Simulation summary

RPBE//r²SCAN+rVV10 predicts that the reaction Pd* + 2 Cl* + CH3CN(g) → Pd vacancy + PdCl2(CH3CN)(g) at a top Pd atom (originally bonded to 4 Cl) on (110)-oriented α-PdCl2 (lateral cell area of 1.55 nm²) (remark: not checked against measurements) has an overall reaction energy per atom removed of 1.35 eV. r²SCAN+rVV10 gives the reaction Zr* + 4 F* + HCOOH(g) → Zr vacancy + ZrF3(HCOO)(g) + HF(g) at a top Zr atom (originally bonded to 6 F; already out on the surface, 6.4 Å from its lattice site) on fluorinated (-111) facet of m-ZrO2 carrying 18.0 F per square nanometre (1.33 nm² supercell with the surface rebuilt) (remark: this method missed its lab check on which materials etch; the surface has many rebuilt forms, and lower ones may exist; the surface is metastable, as it has a lower form) an overall reaction energy per atom removed of 2.74 eV.